| crystal | space group | functional | calculated E_g [eV] |
|---|---|---|---|
| InAl3As4 | Pm | B3LYP | 2.2 |